GGA-PBE predicts that rock-salt YP (Fm-3m) has a magnetic moment of 0.00 μB/atom.
r2SCAN+U predicts that RbBaNiO3 (Cmce) has a density of 5.08 g/cm³ and an energy above competing phases of -20 meV/atom.
r²SCAN predicts that HfCoSn (#216) has a largest atomic moment of 1.01 μB, a magnetisation of 0.00 T, a size of the spin polarisation at Fermi level of 0.0 % and a lead of parallel spins over the best other order of -14.3 meV per magnetic atom.
GGA-PBE predicts that Cs₄AuTlSn₃ (#9) has a volume of 45.4 Å³/atom.
HSE06 predicts that ordered CdSe₀.₅S₀.₅ (#26) has a computed least direct gap of 1.79 eV, a density of 5.12 g/cm³ and an energy above competing phases of 4 meV/atom.
r²SCAN predicts that FeAsSe (#14) has a density of 7.40 g/cm³ and a cohesive energy of 3.56 eV/atom. When FeAsSe (P21/c) is measured, the density is 7.24 g/cm³ (arsenopyrite type, 298 K, X-ray density).
r²SCAN gives Tl₂U₂O₇ (#12) a magnetic moment of 0.00 μB/atom.
r²SCAN predicts that UZr₂ (#187) has a magnetic moment of 0.78 μB/atom.
r2SCAN+U gives Rb₃NiCl₅ (#12) a largest atomic moment of 1.65 μB, a magnetisation of 0.00 T and a lead of parallel spins over the best other order of -12 meV per magnetic atom.
r²SCAN predicts that Li₂Sr₆Cr₂ON₈ (#2) has a formation energy of -1.24 eV/atom.
r2SCAN+rVV10 predicts that NdSnSb3 (C2/m) has a volume of 28.9 Å³/atom.
HSE06 gives KHTeOF4 (P21) a computed band gap of 6.79 eV.
r²SCAN gives NiBeB (Pnma) (no spin) a volume of 7.7 Å³/atom.
r2SCAN+D4 gives YGaTe2 (R-3m) a magnetic moment of 0.00 μB/atom.
r²SCAN gives RbZrS₂ (#194) a density of 4.22 g/cm³, a cohesive energy of 4.81 eV/atom and a states at Fermi level of 0.42 per eV per atom.
r²SCAN predicts that Co₂Ni (#62) has a formation energy of -0.01 eV/atom.